Simulation summary

r2SCAN+rVV10 run on Tl6SnBr8 (R-3, no. 148) finished: electric field gradient Vzz at Tl = 2.97 ×10²¹ V/m², quadrupole asymmetry parameter for thallium = 0.76, electric field gradient Vzz at Sn = 0.83 ×10²¹ V/m², quadrupole asymmetry parameter for tin = 0.00
r²SCAN run on pure-silica chabazite (SiO2) (R-3m) finished: electric field gradient Vzz at Si = -0.89 ×10²¹ V/m², quadrupole asymmetry parameter for silicon = 0.94